Calculated properties

Within optB88-vdW, a neutral Cu interstitial in orthorhombic IrCuB (Fdd2) (vs. pure elements, 24 atoms/cell) (remark: doubtful: it includes the strain energy of another functional's geometry) is found to have a formation energy of 1.9 eV.
Within HSE06 hybrid DFT, a neutral vacant Rh site in tetragonal Zr2MoRh (P4/mmm) (vs. pure elements, 32 atoms/cell) (remark: doubtful: it includes the strain energy of another functional's geometry) is found to have a formation energy of 2.8 eV.
Within DFT-LDA, a neutral vacant As site (site 1 of 5) in rhombohedral As10Te3 (R-3m) (As-rich limit, 52-atom supercell) (remark: doubtful: it includes the strain energy of another functional's geometry) is found to have a formation energy of 1.4 eV.
A neutral vacant Nb site in triclinic BaSnNb2O8 (P-1) (vs. pure elements, 36 atoms/cell) was studied in HSE06 hybrid DFT, where its formation energy equals 13.2 eV.
A neutral vacant Al site (site 1 of 6) in rhombohedral GaAl6N3P4 (R3m) (vs. pure elements, 42 atoms/cell) was studied in MACE-MPA-0 (machine-learned potential), where its formation energy equals 3.9 eV.
Neutral Mg on the Bi site in cubic Mg4Bi3 (I-43d) (Bi-rich limit, 28-atom supercell) was studied in DFT-LDA (remark: doubtful: it includes the strain energy of another functional's geometry), where its formation energy equals 1.0 eV.
Within rMS-RPBEl, a neutral vacant Pt site in trigonal PtAu2 (P-3m1) (Pt-rich limit, 27-atom supercell) (remark: doubtful: it includes the strain energy of another functional's geometry) is found to have a formation energy of 1.2 eV.
Within r2SCAN+SOC, neutral interstitial H in triclinic ScZr4N (P-1) (vs. pure elements, 36 atoms/cell) (remark: doubtful: it includes the strain energy of another functional's geometry) is found to have a formation energy of -1.1 eV.
Within r2SCAN meta-GGA, a neutral vacant Y site (next to 2 Ga, 6 Rh and 6 Y) in monoclinic Y6Rh5Ga (C2/m) (vs. pure elements, 24 atoms/cell) is found to have a formation energy of 1.8 eV.
Within rev-vdW-DF2, a neutral vacant Pd site (site 1 of 2) in orthorhombic Nb12Pd3In (Pmmm) (vs. pure elements, 32 atoms/cell) (remark: doubtful: it includes the strain energy of another functional's geometry) is found to have a formation energy of 3.8 eV.
Within DFT (PBEsol), a neutral vacant Sb site in tetragonal B4PAsSb2 (I-42m) (vs. pure elements, 32 atoms/cell) is found to have a formation energy of 4.6 eV.
Within MACE-MPA-0 (machine-learned potential), neutral Ca on the Sc site (site 1 of 2) in monoclinic CaSc4Se5 (C2/m) (vs. pure elements, 30 atoms/cell) is found to have a formation energy of -0.6 eV.
A neutral Sb vacancy in Bi2SbSe3 (P-3m1) (36-atom cell, from the pure elements) was studied in PET-MAD-S 1.6+D3(BJ) (machine-learned potential), where its formation energy equals 1.8 eV.
A neutral vacant Ga site in orthorhombic ordered Sc0.4Ga0.2Al0.4N (Imm2) (vs. pure elements, 50 atoms/cell) was studied in DFT (PBEsol), where its formation energy equals 7.5 eV.
A neutral Al vacancy (next to 6 Al, 2 Ru and 4 W) in W2RuCuAl4 (Pmm2) (32-atom cell, from the pure elements) was studied in PET-OMat-S (machine-learned potential) (remark: doubtful: the cell isn't fully relaxed), where its formation energy equals 2.4 eV.
A neutral F vacancy in PdAg2F6 (P-31m) (27-atom cell, from the pure elements) was studied in SCAN (remark: doubtful: it includes the strain energy of another functional's geometry), where its formation energy equals 2.9 eV.